- La₂Ir₂Cu (Immm): r2SCAN wavelength of the reflectance dip 530 nm, reflectance at the dip minimum 47 %
- Sr₂RhPtIn₄ (Amm2): r2SCAN wavelength of the reflectance dip 570 nm, reflectance at the dip minimum 46 %
- Sc₂GaSi (P2₁/m): r2SCAN wavelength of the reflectance dip 660 nm, reflectance at the dip minimum 41 %
- MgAu₆Zn₅ (Immm): r2SCAN wavelength of the reflectance dip 520 nm, reflectance at the dip minimum 69 %
- ε-Cu₃Sn (Pmmn): r2SCAN wavelength of the reflectance dip 670 nm, reflectance at the dip minimum 46 %
- HfTi₃CN₃ (Pm3̄m): r2SCAN wavelength of the reflectance dip 450 nm, reflectance at the dip minimum 23 %
- BaRh₂GaGe (I4mm): r2SCAN wavelength of the reflectance dip 530 nm, reflectance at the dip minimum 44 %
- Ru₂B₃ (P6₃/mmc): r2SCAN wavelength of the reflectance dip 550 nm, reflectance at the dip minimum 39 %
- Ca₂Sc₂Ge₂O (I4/mmm): r2SCAN wavelength of the reflectance dip 520 nm, reflectance at the dip minimum 35 %
- Mg2Ag3 (I4/mmm): r2SCAN wavelength of the reflectance dip 450 nm, reflectance at the dip minimum 68 %
- YZnAl (P6₃/mmc): r2SCAN wavelength of the reflectance dip 480 nm, reflectance at the dip minimum 31 %
- Sc₆Pt₅Ge (P2/m): r2SCAN wavelength of the reflectance dip 440 nm, reflectance at the dip minimum 28 %
- LaCo₂B₂ (I4/mmm): r2SCAN wavelength of the reflectance dip 410 nm, reflectance at the dip minimum 38 %
- Ba₃PdIn₃Sn₂ (P6̄2m): r2SCAN wavelength of the reflectance dip 560 nm, reflectance at the dip minimum 48 %
- Th₂ScB₆C₃ (P6/mmm): r2SCAN wavelength of the reflectance dip 440 nm, reflectance at the dip minimum 33 %
- Sc₈C₃ON₃ (R3̄m): r2SCAN wavelength of the reflectance dip 600 nm, reflectance at the dip minimum 30 %